DFT results

- WGeO₄ (Pnna): sX-LDA theoretical smallest direct gap 1.536 eV
- L12 TaRh₃: MS2 formation energy -0.64 eV per atom
- C₄H₂N₂O₄ (P2₁/c), at p = 3 GPa: r2SCAN+D3(BJ) longest distance from C to its first shell of neighbours 1.524 Å, change in volume -8.900 %
- B2 CoFe (Pm3̄m), uniaxial strain ∥ [001]: +0.8%: HSE06 hybrid DFT net magnetic moment 2.47 μB per atom [lab value: unstrained CoFe (CsCl type (B2), Pm-3m): saturation moment per atom = 2.35 μB (atomically ordered)]